First-principles data

Q: What does r2SCAN give for MnNi2Ga3 in #123?
A: The formation energy from the elements is -0.32 eV/atom.

Q: What does HSE06+D3 give for a 2D sheet of SiS (silicon monosulfide) in #36 (4-layer stack)?
A: The cleaving energy is 0.19 J/m^2.

Task: estimate the r2SCAN+SOC result for a neutral platinum monovacancy (V_Pt) in Ca2PtAuN in #123 (vs. pure elements, 30 atoms/cell).
Answer: formation enthalpy 1.98 eV

Q: What does r2SCAN+rVV10 give for Te substituting for Ti in ilmenite NiTiO3 in R-3 (1 in 8) (remark: not the ground state)?
A: The theoretical width of the largest electronic gap close to E_F is 1.328 eV and the theoretical gap between the highest occupied and lowest unoccupied levels is 1.328 eV.

Q: What does GAM give for B1 calcium polonide?
A: The volume is 37.6 Å^3/atom.

Task: estimate the PBEsol result for a neutral Cu-on-Li antisite in LiSr2CuO4 in P4/mmm (32-atom cell).
Answer: theoretical gap between the highest occupied and lowest unoccupied levels 0.000 eV

Task: estimate the r2SCAN result for a neutral C interstitial in ThAsS in P4/nmm (24-atom cell).
Answer: maximum atomic displacement in the host lattice 0.426 angstrom

Task: estimate the PBEsol result for a neutral gallium-on-indium antisite defect (Ga_In) in In3Ga3WO12 in #146 (vs. pure elements, 38 atoms/cell).
Answer: formation enthalpy -0.36 eV